Computed values

MoVP$_2$I$_2$ (P$\bar{6}$m2), P = 1.5 GPa by DFT (LDA) → density of states within about 0.2 eV of the Fermi level 1.129 states/eV per atom, spin polarisation near the Fermi level 36.98 %, largest spin moment on one atom 1.120 μB
HfTiN (hafnium titanium nitride) (Pmn2$_1$) by DFT-PBE (remark: doubtful: the average over energy may be far from the value at the Fermi level itself, and can even change the other way) → density of states within about 0.2 eV of the Fermi level 0.467 states/eV per atom
Sc$_3$PbC (scandium lead carbide) (Pm$\bar{3}$m) by DFT-r2SCAN → density of states within about 0.2 eV of the Fermi level 0.501 states/eV per atom
Pd$_2$CoNiSn$_2$Si$_2$ (Pm), at the lattice parameters of Pd$_2$CoNiGe$_2$Si$_2$ by LAK → density of states within about 0.2 eV of the Fermi level 0.211 states/eV per atom